First-principles data

formula, system, method, energy relative to the unstrained cell [meV/atom], "mean in-plane stress, positive in tension [GPa]"
3C-aluminium nitride, -3% isotropic strain within the (001) plane, r2SCAN meta-GGA, 19.67, -10.34